Computed values

SiO2 on the polar faces of 4H-SiC (model 4), C atom (bonded to 1 C at 1.61 Å and 3 Si at 1.89 to 1.94 Å; 1.3 Å from the defect's centre; 1.2 Å into the 4H-SiC from the interface at the Si face (0001) of 4H-SiC) at a regular C-C bond with added 2 H (charge 0; 0.6 Å into the 4H-SiC from the interface at the Si face (0001) of 4H-SiC) in a stack / hybrid DFT (HSE06) (remark: one small model of the interface; the named bond stays whole, and another breaks) / IAO partial charge on C in the ground state -0.81 e